At the DFT (PBEsol) level, K₂Mg₂CuAgSe₄ (P-1) shows an E_form of -0.88 eV atom⁻¹.
At the DFT (LDA) level, a 2D sheet of H₃CdSI₃ (P1) (1 layer) (remark: doubtful: it includes the strain energy of another functional's geometry) shows an E_form of -0.54 eV atom⁻¹.
At the DFT (LDA) level, ScNi₂Pt₂Au (Imm2) (remark: doubtful: it includes the strain energy of another functional's geometry) shows an E_form of -0.55 eV atom⁻¹.
At the DFT (PBEsol) level, PtNiCu₂Al₆ (Cm) shows an E_form of -0.52 eV atom⁻¹.
According to SevenNet-0 (machine-learned potential), Hf₃Zr₆N (Cmc2₁) has an E_form of -0.38 eV atom⁻¹.
According to DFT (r2SCAN), CuGe (P6₃/mmc) has an E_form of 0.12 eV atom⁻¹.
According to DFT (PBEsol), Pb₂CdSeTe₂ (Imm2) has an E_form of -0.37 eV atom⁻¹.
According to DFT (PBEsol), Na10LiCuAs4 (P2/m) has an E_form of -0.36 eV atom⁻¹.